Calculations on a single ruthenium adatom at an A-type step, with its square microfacet, on Pd(111) with transition-state theory on r2SCAN+rVV10 with PBEsol's prefactor (remark: this method missed its lab check on barriers; the adatom is metastable, as it's lower once it enters or rearranges the surface; the slab's magnetism may be an artefact) yield a Γ_edge per path for hops along the step foot at 25 °C of 800 s⁻¹, a Γ_edge per path for hops along the step foot at 100 °C of 72000 s⁻¹, a Γ_edge per path for hops along the step foot at 250 °C of 1.2e+07 s⁻¹ and a Γ_edge per path for hops along the step foot at 400 °C of 2.1e+08 s⁻¹.
With transition-state theory on PBEsol, we obtain for a single Zr adatom at a B step (with a triangular microfacet) of Rh(111) (remark: the same calculation in r2SCAN+rVV10 missed its lab check on barriers) a Γ_edge per path for hops along the step foot at 25 °C of 4.4e+06 s⁻¹, a Γ_edge per path for hops along the step foot at 100 °C of 5.6e+07 s⁻¹, a Γ_edge per path for hops along the step foot at 250 °C of 1e+09 s⁻¹ and a Γ_edge per path for hops along the step foot at 400 °C of 5.2e+09 s⁻¹.
With transition-state theory on r2SCAN+rVV10, we obtain for an isolated Ni adatom at the B-type step (triangular microfacet) on Zn(0001) (remark: this method missed its lab check on barriers; a lower site may have been missed; the adatom is metastable, as it's lower once it enters or rearranges the surface; the prefactor is assumed, and may be tenfold off) a Γ_edge per path for hops along the step foot at 25 °C of 1.5e+10 s⁻¹, a Γ_edge per path for hops along the step foot at 100 °C of 6.3e+10 s⁻¹ and a Γ_edge per path for hops along the step foot at 250 °C of 3.5e+11 s⁻¹.